Crystal	Space group	System	Theory	Mean transverse strain [%]
GdNi5	No. 191	+1.5% uniaxial strain along [11-20]	DFT (PBEsol)	-0.441
SrLaGaO4	No. 107	+1% uniaxial strain along [110]	DFT (PBEsol)	-0.265
delta′-NbN	-	-0.8% uniaxial strain along [1-100]	r2SCAN meta-GGA	0.261
Si6C	No. 160	-2.25% uniaxial strain along [11-20]	DFT (PBEsol)	0.532
alpha-MoB	-	-1% uniaxial strain along [110]	DFT (PBEsol)	0.215
MnCoPd3Ni3	P4mm	-2% uniaxial strain along [001]	DFT (PBE)	0.807
wurtzite AlN	-	+1% uniaxial strain along [0001]	DFT (PBE)	-0.186
ZnSnO3	R3c	+1.5% uniaxial strain along [0001]	DFT (PBE)	-0.374
TaWC2	No. 166	+0.8% uniaxial strain along [1-100]	DFT (PBEsol)	-0.223
LaAgOS	No. 156	+1.2% uniaxial strain along [1-100]	DFT (PBEsol)	-0.535
θ-TaN	-	+2.4% uniaxial strain along [1-100]	DFT (PBEsol)	-0.475
trigonal Se	No. 154	+1.5% uniaxial strain along [11-20]	PBE+D3(BJ)	-0.352
trigonal Te	-	+3% uniaxial strain along [1-100]	PBE+D3(BJ)	-0.776
PbTiO3	No. 160	-1% uniaxial strain along [0001]	DFT (PBEsol)	0.179
Ga3Al2Sb5	R3m	+3% uniaxial strain along [11-20]	DFT (PBE)	-0.688
ZrTiN2	P4/mmm	-0.5% uniaxial strain along [001]	DFT (PBEsol)	0.076